Simulation summary

crystal; symmetry; case; method; remark; result
tantalum niobium nitride TaNbN2; P-6m2, No. 187; +1% (0001) biaxial strain; DFT-LDA; -; "N(E) within ~0.2 eV of EF 0.206 states/eV per atom; mean carrier speed at the Fermi energy 4.492 10⁵ m/s"
platinum telluride Pt3Te2; -; 2D sheet, strained -1% along both in-plane axes; GGA-PBE; doubtful; N(E) within ~0.2 eV of EF 0.340 states/eV per atom
Sn4SiGe3; P3m1; +3% biaxial strain in the (0001) plane, other dimensions held; DFT-LDA; -; "N(E) within ~0.2 eV of EF 0.087 states/eV per atom; elastic strain energy 19.41 meV/atom; direction-averaged in-plane stress σip (positive for tension) 3.589 GPa"
AgIn2Bi intermetallic; Cmmm, No. 65; keeping the AgIn2Sn lattice; GGA-PBE; doubtful; "N(E) within ~0.2 eV of EF 0.445 states/eV per atom; mean carrier speed at the Fermi energy 9.693 10⁵ m/s"
zirconium tungsten silicide ZrW3Si4; Pmm2, No. 25; -; LAK; -; N(E) within ~0.2 eV of EF 0.371 states/eV per atom
yttrium aluminum telluride YAl3Te4; I422, No. 97; -; r2SCAN meta-GGA; -; N(E) within ~0.2 eV of EF 0.567 states/eV per atom
Ag3Cu2NiSn2 intermetallic; Pm, No. 6; under biaxial strain of +4.5% in the (001) plane, other dimensions fixed; GGA-PBE; -; N(E) within ~0.2 eV of EF 0.379 states/eV per atom
platinum nickel germanide PtNi3Ge4; Pm, No. 6; -; GGA-PBE; -; N(E) within ~0.2 eV of EF 0.366 states/eV per atom